First-principles data

1. MoHfC2 in P-3m1, on the lattice of MoCrC2: PBE density of electronic states g(E) within roughly 0.2 eV on either side of the Fermi level 0.624 states/eV per atom, avg. Fermi velocity v_F 3.480 10⁵ m/s
2. AsSbNP in P3m1, No. 156: WC density of electronic states g(E) within roughly 0.2 eV on either side of the Fermi level 0.314 states/eV per atom, avg. Fermi velocity v_F 5.484 10⁵ m/s
3. RuFe₂Pd in P4/mmm, No. 123: PBE (remark: not the ground state) density of electronic states g(E) within roughly 0.2 eV on either side of the Fermi level 1.528 states/eV per atom, avg. Fermi velocity v_F 2.008 10⁵ m/s, spin polarization near the Fermi level -30.52 %, largest local spin magnetic moment μ_spin 2.992 Bohr magnetons
4. Ge₃C in C2/m, No. 12, (010) plane strained biaxially by -1%: r2SCAN density of electronic states g(E) within roughly 0.2 eV on either side of the Fermi level 0.046 states/eV per atom, strain-induced change in total energy 2.619 meV per atom, average in-plane normal stress (+ tensile, − compressive) -2.539 GPa
5. InBNSb in P3m1, No. 156: PBEsol density of electronic states g(E) within roughly 0.2 eV on either side of the Fermi level 0.132 states/eV per atom
6. Co3Pt2Cu3 in P-4m2, +1.5% uniaxial strain along [001]: PBEsol density of electronic states g(E) within roughly 0.2 eV on either side of the Fermi level 1.082 states/eV per atom, spin polarization near the Fermi level -63.59 %, largest local spin magnetic moment μ_spin 1.760 Bohr magnetons, strain-induced change in total energy 1.008 meV per atom, axial stress under uniaxial loading (tensile positive) 2.214 GPa
7. InCuH₂O₂ in P4̄m2, No. 115: BLYP (remark: doubtful) density of electronic states g(E) within roughly 0.2 eV on either side of the Fermi level 0.127 states/eV per atom
8. In₂Al₂PSb₃ in R3m, No. 160, using the In₂Al₂AsSb₃ cell parameters: r2SCAN density of electronic states g(E) within roughly 0.2 eV on either side of the Fermi level 0.029 states/eV per atom
9. Co₆Pd in C2/m, No. 12, (100) plane strained biaxially by -1%: PBEsol density of electronic states g(E) within roughly 0.2 eV on either side of the Fermi level 1.060 states/eV per atom, spin polarization near the Fermi level -71.91 %, largest local spin magnetic moment μ_spin 1.690 Bohr magnetons, strain-induced change in total energy 2.164 meV per atom, average in-plane normal stress (+ tensile, − compressive) -3.111 GPa
10. Hf₅C₂N₃ in I4/mmm, No. 139: LAK density of electronic states g(E) within roughly 0.2 eV on either side of the Fermi level 0.212 states/eV per atom
11. Zr₄CN₃ in Cmmm, No. 65: r2SCAN density of electronic states g(E) within roughly 0.2 eV on either side of the Fermi level 0.277 states/eV per atom
12. Fe₃Pd in Pm3̄m, No. 221: PBE (remark: not the ground state) density of electronic states g(E) within roughly 0.2 eV on either side of the Fermi level 1.486 states/eV per atom, avg. Fermi velocity v_F 2.724 10⁵ m/s, spin polarization near the Fermi level 13.31 %, largest local spin magnetic moment μ_spin 2.196 Bohr magnetons
13. Pt in Im-3m: AM05 density of electronic states g(E) within roughly 0.2 eV on either side of the Fermi level 0.948 states/eV per atom, avg. Fermi velocity v_F 6.867 10⁵ m/s, energy relative to fcc 119.9 meV per atom
14. CuPt-type Ga₂SbAs: LDA density of electronic states g(E) within roughly 0.2 eV on either side of the Fermi level 0.043 states/eV per atom
15. HfTaSn₂S₈, sheet, ε_biax = +0.75% in plane: LDA density of electronic states g(E) within roughly 0.2 eV on either side of the Fermi level 0.143 states/eV per atom, strain-induced change in total energy 1.226 meV per atom, mean in-plane 2D stress (positive = tensile) 0.665 N/m
16. W2IrPt in Pmm2, +3% uniaxial strain along [010], other dimensions held: r2SCAN density of electronic states g(E) within roughly 0.2 eV on either side of the Fermi level 0.481 states/eV per atom, avg. Fermi velocity v_F 5.561 10⁵ m/s, strain-induced change in total energy 25.88 meV per atom, axial stress under uniaxial loading (tensile positive) 17.77 GPa
17. CuInI₄ in R3̄m, No. 166: r2SCAN density of electronic states g(E) within roughly 0.2 eV on either side of the Fermi level 0.950 states/eV per atom
18. SrNi₂As₂ in I4/mmm, No. 139, (001) plane strained biaxially by -2.4%: PBE density of electronic states g(E) within roughly 0.2 eV on either side of the Fermi level 0.733 states/eV per atom, strain-induced change in total energy 7.165 meV per atom, average in-plane normal stress (+ tensile, − compressive) -2.157 GPa
19. NiCu₇ in Cmmm, No. 65, P = 12 GPa: PBE density of electronic states g(E) within roughly 0.2 eV on either side of the Fermi level 0.361 states/eV per atom
20. rock-salt ScN in Fm3̄m, No. 225: PBEsol density of electronic states g(E) within roughly 0.2 eV on either side of the Fermi level 0.029 states/eV per atom, Voigt–Reuss–Hill shear modulus 167.7 GPa, Hill Young's modulus E_H 399.0 GPa, C11 431.1 GPa, C12 106.1 GPa, C44 171.2 GPa
21. Ti2CS in P63/mmc, at 8 GPa: LDA density of electronic states g(E) within roughly 0.2 eV on either side of the Fermi level 0.231 states/eV per atom
22. Sn₅Ge₄Si in Cm, No. 8, +3% strain along the [010] axis, no transverse cell relaxation: r2SCAN density of electronic states g(E) within roughly 0.2 eV on either side of the Fermi level 0.047 states/eV per atom, strain-induced change in total energy 7.723 meV per atom, axial stress under uniaxial loading (tensile positive) 2.949 GPa
23. PdPtTe2 in P-3m1, at 1 GPa: r2SCAN density of electronic states g(E) within roughly 0.2 eV on either side of the Fermi level 0.483 states/eV per atom
24. IrCo in P63/mmc, +1.2% biaxial strain in the (0001) plane: LDA (remark: not the ground state) density of electronic states g(E) within roughly 0.2 eV on either side of the Fermi level 1.486 states/eV per atom, avg. Fermi velocity v_F 3.039 10⁵ m/s, spin polarization near the Fermi level -3.47 %, largest local spin magnetic moment μ_spin 1.389 Bohr magnetons
25. Li₂HgBi in F4̄3m, No. 216, using the Li₂AuBi cell parameters: WC density of electronic states g(E) within roughly 0.2 eV on either side of the Fermi level 0.537 states/eV per atom, avg. Fermi velocity v_F 5.525 10⁵ m/s
26. TiW₃N₂ in Imm2, No. 44: LDA density of electronic states g(E) within roughly 0.2 eV on either side of the Fermi level 0.364 states/eV per atom
27. MgAg₄Sn in F4̄3m, No. 216: PBEsol (remark: doubtful) density of electronic states g(E) within roughly 0.2 eV on either side of the Fermi level 0.175 states/eV per atom
28. TiCu in Amm2, No. 38, uniaxially strained by -3% along [100]: PBE density of electronic states g(E) within roughly 0.2 eV on either side of the Fermi level 1.045 states/eV per atom, strain-induced change in total energy 4.854 meV per atom, axial stress under uniaxial loading (tensile positive) -3.461 GPa
29. Ge2SbGaTe5 in P3m1, +1.6% biaxial strain in the (0001) plane: rev-vdW-DF2 (remark: doubtful) density of electronic states g(E) within roughly 0.2 eV on either side of the Fermi level 0.255 states/eV per atom
30. Co₂NiSi₆ in Immm, No. 71: PW91 density of electronic states g(E) within roughly 0.2 eV on either side of the Fermi level 0.251 states/eV per atom
31. CoCuAl₆ in P6̄m2, No. 187, P = 2.5 GPa: PBEsol (remark: doubtful) density of electronic states g(E) within roughly 0.2 eV on either side of the Fermi level 0.378 states/eV per atom
32. CSi₃ in P3m1, No. 156, (0001) plane strained biaxially by +0.5%: GFN1-xTB (tight binding) density of electronic states g(E) within roughly 0.2 eV on either side of the Fermi level 0.124 states/eV per atom, strain-induced change in total energy 0.475 meV per atom, average in-plane normal stress (+ tensile, − compressive) 1.071 GPa